DFT results

crystal  system  functional  remark  result
polar orthorhombic Hf₀.₅Zr₀.₅O₂ (space group 29) with cation-site Sr at 3.12% and compensating O vacancies on 1.56% of the O sublattice  (111) layer, -2% biaxial strain, one quasi-random Zr₁₆Hf₁₅SrO₆₃ structure, lowest polarization-inversion path found with no constraint on the path, 32 formula units  DFT (LDA)  not checked against measurements  ferroelectric switching barrier 29.5 meV per formula unit
polar o-HfO₂ co-doped on the cation sublattice with Sc (6.25%) and Mo (3.12%)  fully relaxed, one Hf₂₉Sc₂MoO₆₄ SQS, lowest unconstrained polarization switching pathway found for 32 f.u.  DFT-PBEsol  not checked against measurements  ferroelectric switching barrier 57.4 meV per formula unit
wurtzite AlN with Zn on 16.7% of the cation sites and Si on 16.7% of the cation sites  (0001) film at -1% biaxial strain, one quasi-random Al32Zn8Si8N48 cell, lowest unconstrained path found for polarization reversal in 48 formula units  r²SCAN+rVV10  not checked against measurements  ferroelectric switching barrier 94.9 meV per formula unit
polar orthorhombic Hf₀.₅Zr₀.₅O₂ (space group 29) with cation-site Tm at 12.5% and compensating O vacancies on 3.12% of the O sublattice  fully relaxed, one Hf₁₄Zr₁₄Tm₄O₆₂ SQS, lowest unconstrained polarization switching pathway found for 32 f.u.  HSE06 on r²SCAN+rVV10 geometries  not checked against measurements  ferroelectric switching barrier 36.1 meV per formula unit
wurtzite Al₀.₇₅Sc₀.₂₅N with 8.33% Mg and 8.33% Ti on the cation sublattice  fully relaxed, one Al₂₈Sc₁₂Ti₄Mg₄N₄₈ SQS, lowest unconstrained polarization switching pathway found for 48 f.u.  HSE06 on r²SCAN+rVV10 geometries  not checked against measurements  ferroelectric switching barrier 46.3 meV per formula unit
wurtzite ZnO with 4.17% Na and 4.17% In on the cation sublattice  stress-free, single Zn₄₄Na₂In₂O₄₈ special quasirandom structure, collective polarization reversal through the hexagonal-BN-like intermediate  DFT (LDA)  not checked against measurements  ferroelectric switching barrier 100.3 meV per formula unit; energy difference between the reversed and initial states at fixed dopant positions 3.3 meV per formula unit; ½ΔP on switching, c-axis component 85.6 μC/cm²
wurtzite AlN with 16.7% Mg and 16.7% Ti on the cation sublattice  Al₃₂Mg₈Ti₈N₄₈ SQS (one configuration), (0001) film strained biaxially by -2%, homogeneous +P to -P or reverse switching through the layered hexagonal structure  DFT-r2SCAN  not checked against measurements  ferroelectric switching barrier 415.7 meV per formula unit; energy difference between the reversed and initial states at fixed dopant positions -0.8 meV per formula unit; ½ΔP on switching, c-axis component 134.8 μC/cm²
wurtzite ZnO with 16.7% Li and 16.7% In on the cation sublattice  stress-free, single Zn₃₂Li₈In₈O₄₈ special quasirandom structure, collective polarization reversal through the hexagonal-BN-like intermediate  r²SCAN+rVV10  not checked against measurements  ferroelectric switching barrier 44.2 meV per formula unit; energy difference between the reversed and initial states at fixed dopant positions -0.5 meV per formula unit; ½ΔP on switching, c-axis component 75.7 μC/cm²
wurtzite GaN with Sr on 25% of the cation sites and Zr on 25% of the cation sites  stress-free, one quasi-random Ga24Sr12Zr12N48 cell, uniform polarization reversal through the layered hexagonal structure  HSE06 on r²SCAN+rVV10 geometries  not checked against measurements  ferroelectric switching barrier 196.2 meV per formula unit
polar orthorhombic (Pca21) HfO2 with Ba on 3.12% of the cation sites and Mo on 3.12% of the cation sites  stress-free, one quasi-random Hf30BaMoO64 cell, uniform polarization reversal with oxygen crossing the cation planes, through Pbcm  DFT-PBEsol  not checked against measurements  ferroelectric switching barrier 146.3 meV per formula unit; energy difference between the reversed and initial states at fixed dopant positions 1.6 meV per formula unit; ½ΔP on switching, c-axis component 68.1 μC/cm²
polar orthorhombic (Pca21) HfO2 with Mg on 6.25% of the cation sites and compensating vacancies on 3.12% of the O sites  (111) film at 0% biaxial strain, one quasi-random Hf30Mg2O62 cell, uniform polarization reversal with oxygen crossing the cation planes, through Pbcm  DFT-r2SCAN  not checked against measurements  ferroelectric switching barrier 180.9 meV per formula unit; energy difference between the reversed and initial states at fixed dopant positions 18.8 meV per formula unit; ½ΔP on switching, c-axis component 69.9 μC/cm²
polar o-HfO₂ co-doped on the cation sublattice with Y (6.25%) and Mo (3.12%)  fully relaxed, one Hf₂₉Y₂MoO₆₄ SQS, lowest unconstrained polarization switching pathway found for 32 f.u.  DFT-r2SCAN  not checked against measurements  ferroelectric switching barrier 46.2 meV per formula unit
polar o-ZrO₂ co-doped on the cation sublattice with La (6.25%) and Nb (6.25%)  uniform switching with polar-spacer interchange, (001) film, ε_biax = 0%, one quasirandom Zr₂₈La₂Nb₂O₆₄ cell  DFT-PBEsol  not checked against measurements  ferroelectric switching barrier 22.9 meV per formula unit; energy difference between the reversed and initial states at fixed dopant positions -3.0 meV per formula unit; ½ΔP on switching, c-axis component 51.8 μC/cm²
polar orthorhombic HfO₂ doped with 3.12% Sr (cation-site basis) with both compensating (1.56%) and uncompensated (1.56%) vacancies on the O sites  zero external stress, one special quasi-random Hf₃₁SrO₆₂ cell, domain-wall-free switching with interchange of the spacer and polar layers  HSE06 on r²SCAN+rVV10 geometries  not checked against measurements; may be too low, as this method's own top may lie elsewhere; another path to the same state is lower  ferroelectric switching barrier 63.4 meV per formula unit
ZrO₂:(Al,Cl) in the polar Pca2₁ phase, 6.25% cation-site Al and 3.12% anion-site Cl  fully relaxed, one Zr₃₀Al₂O₆₂Cl₂ SQS, uniform shift-across (SA) switching path through Pbcm, O passing through the cation planes  DFT-r2SCAN  not checked against measurements  ferroelectric switching barrier 136.7 meV per formula unit; energy difference between the reversed and initial states at fixed dopant positions 0.3 meV per formula unit; ½ΔP on switching, c-axis component 76.2 μC/cm²
polar orthorhombic (Pca21) Hf0.5Zr0.5O2 with N on 3.12% of the anion sites and compensating vacancies on 1.56% of the O sites  (111) film at +2% biaxial strain, one quasi-random Hf16Zr16O61N2 cell, uniform polarization reversal through the tetragonal structure  DFT (LDA)  not checked against measurements  ferroelectric switching barrier 36.0 meV per formula unit; energy difference between the reversed and initial states at fixed dopant positions -3.6 meV per formula unit; ½ΔP on switching, c-axis component 47.3 μC/cm²
wurtzite GaN with 16.7% Mg and 16.7% Hf on the cation sublattice  (0001) layer, +2% biaxial strain, one quasi-random Ga₃₂Mg₈Hf₈N₄₈ structure, lowest polarization-inversion path found with no constraint on the path, 48 formula units  r²SCAN+rVV10  not checked against measurements  ferroelectric switching barrier 80.6 meV per formula unit
polar o-ZrO₂ co-doped on the cation sublattice with Sc (9.38%) and V (9.38%)  cell relaxed to zero stress, single Zr₂₆Sc₃V₃O₆₄ SQS, all units switched together via the tetragonal structure  DFT-PBEsol  not checked against measurements  ferroelectric switching barrier 23.4 meV per formula unit; energy difference between the reversed and initial states at fixed dopant positions 1.9 meV per formula unit; ½ΔP on switching, c-axis component 43.9 μC/cm²
polar o-HfO₂ with 6.25% of the cations replaced by Ce  (001)-oriented film at +1% epitaxial strain, biaxial, one Hf₃₀Ce₂O₆₄ special quasirandom structure, uniform switching through the Pbcm phase, oxygen ions passing through the cation planes  DFT (LDA)  not checked against measurements  ferroelectric switching barrier 162.3 meV per formula unit; energy difference between the reversed and initial states at fixed dopant positions -0.1 meV per formula unit; ½ΔP on switching, c-axis component 69.5 μC/cm²
wurtzite ZnO with Ca on 16.7% of the cation sites  stress-free, one quasi-random Zn40Ca8O48 cell, lowest unconstrained path found for polarization reversal in 48 formula units  DFT-PBEsol  not checked against measurements  ferroelectric switching barrier 44.9 meV per formula unit
polar orthorhombic Hf₀.₂₅Zr₀.₇₅O₂ (space group 29) with cation-site Ga at 6.25% and compensating O vacancies on 1.56% of the O sublattice  zero external stress, one special quasi-random Zr₂₃Hf₇Ga₂O₆₃ cell, domain-wall-free switching with interchange of the spacer and polar layers  DFT-PBEsol  not checked against measurements  ferroelectric switching barrier 35.3 meV per formula unit; energy difference between the reversed and initial states at fixed dopant positions 22.0 meV per formula unit; ½ΔP on switching, c-axis component 45.2 μC/cm²
polar orthorhombic Hf₀.₅Zr₀.₅O₂ (space group 29) with cation-site Er at 6.25% and compensating O vacancies on 1.56% of the O sublattice  (111) layer, 0% biaxial strain, one quasi-random Hf₁₅Zr₁₅Er₂O₆₃ structure, lowest polarization-inversion path found with no constraint on the path, 32 formula units  DFT (LDA)  not checked against measurements  ferroelectric switching barrier 36.2 meV per formula unit
polar orthorhombic HfO₂ (Pca2₁) with N on 3.12% of anion sites, charge-compensated by vacancies on 1.56% of O sites  biaxially strained (-2%) (001) film, Hf₃₂O₆₁N₂ cell, single-domain reversal with O anions crossing the cation planes, through the Pbcm structure  r²SCAN+rVV10  not checked against measurements  ferroelectric switching barrier 158.5 meV per formula unit; energy difference between the reversed and initial states at fixed dopant positions 23.3 meV per formula unit; ½ΔP on switching, c-axis component 66.7 μC/cm²
polar orthorhombic ZrO₂ (space group 29) with cation-site Lu at 6.25% and compensating O vacancies on 1.56% of the O sublattice  (111)-oriented film at -2% epitaxial strain, biaxial, one Zr₃₀Lu₂O₆₃ special quasirandom structure, uniform switching through the Pbcm phase, oxygen ions passing through the cation planes  DFT-r2SCAN  not checked against measurements  ferroelectric switching barrier 135.5 meV per formula unit; energy difference between the reversed and initial states at fixed dopant positions 6.9 meV per formula unit; ½ΔP on switching, c-axis component 67.0 μC/cm²
wurtzite AlN with 16.7% Zn and 16.7% Ti on the cation sublattice  Al₃₂Zn₈Ti₈N₄₈ SQS (one configuration), (0001) film strained biaxially by 0%, homogeneous +P to -P or reverse switching through the layered hexagonal structure  DFT (LDA)  not checked against measurements  ferroelectric switching barrier 296.7 meV per formula unit; energy difference between the reversed and initial states at fixed dopant positions -2.5 meV per formula unit; ½ΔP on switching, c-axis component 129.8 μC/cm²
polar orthorhombic HfO₂ doped with 3.12% Sr (cation-site basis) with both compensating (1.56%) and uncompensated (3.12%) vacancies on the O sites  cell relaxed to zero stress, single Hf₃₁SrO₆₁ SQS, all units switched together via the tetragonal structure  r²SCAN+rVV10  not checked against measurements  ferroelectric switching barrier 72.3 meV per formula unit; energy difference between the reversed and initial states at fixed dopant positions 42.3 meV per formula unit; ½ΔP on switching, c-axis component 48.4 μC/cm²
Hf₀.₅Zr₀.₅O₂:(Sc,H) in the polar Pca2₁ phase, 6.25% cation-site Sc and 3.12% anion-site H  fully relaxed, one Hf₁₅Zr₁₅Sc₂O₆₂H₂ SQS, uniform shift-across (SA) switching path through Pbcm, O passing through the cation planes  DFT-r2SCAN  not checked against measurements  ferroelectric switching barrier 152.3 meV per formula unit; energy difference between the reversed and initial states at fixed dopant positions 1.4 meV per formula unit; ½ΔP on switching, c-axis component 67.2 μC/cm²
polar o-Hf₀.₅Zr₀.₅O₂ co-doped on the cation sublattice with Al (6.25%) and Ta (6.25%)  uniform switching with polar-spacer interchange, (001) film, ε_biax = -2%, one quasirandom Hf₁₄Zr₁₄Al₂Ta₂O₆₄ cell  DFT-PBEsol  not checked against measurements  ferroelectric switching barrier 62.9 meV per formula unit; energy difference between the reversed and initial states at fixed dopant positions 9.0 meV per formula unit; ½ΔP on switching, c-axis component 57.1 μC/cm²
polar orthorhombic (Pca21) HfO2 with La on 6.25% of the cation sites and Ta on 6.25% of the cation sites  (001) film at 0% biaxial strain, one quasi-random Hf28La2Ta2O64 cell, uniform polarization reversal through the tetragonal structure  DFT-PBEsol  not checked against measurements; the tetragonal structure is distorted  ferroelectric switching barrier 52.1 meV per formula unit; energy difference between the reversed and initial states at fixed dopant positions -6.0 meV per formula unit; ½ΔP on switching, c-axis component 51.8 μC/cm²
polar orthorhombic (Pca21) ZrO2 with Sr on 6.25% of the cation sites and Nb on 12.5% of the cation sites  stress-free, one quasi-random Zr26Nb4Sr2O64 cell, uniform polarization reversal with oxygen crossing the cation planes, through Pbcm  DFT (LDA)  not checked against measurements  ferroelectric switching barrier 114.9 meV per formula unit; energy difference between the reversed and initial states at fixed dopant positions 1.5 meV per formula unit; ½ΔP on switching, c-axis component 71.8 μC/cm²
Pca21 ZrO₂ with Se replacing 1.56% of the anions  uniform switching with interconversion of polar and spacer layers, Zr₃₂O₆₃Se supercell, no external stress  DFT-r2SCAN  not checked against measurements  ferroelectric switching barrier 47.0 meV per formula unit; energy difference between the reversed and initial states at fixed dopant positions 21.5 meV per formula unit; ½ΔP on switching, c-axis component 49.7 μC/cm²
sulfur-substituted ZnO in the wurtzite structure at an anion-site concentration of 8.33%  unstressed, Zn₄₈O₄₄S₄ simulation cell, collective (uniform) polarization switching through a layered hexagonal intermediate structure  r²SCAN+rVV10  not checked against measurements  ferroelectric switching barrier 151.5 meV per formula unit; energy difference between the reversed and initial states at fixed dopant positions 0.0 meV per formula unit; ½ΔP on switching, c-axis component 83.2 μC/cm²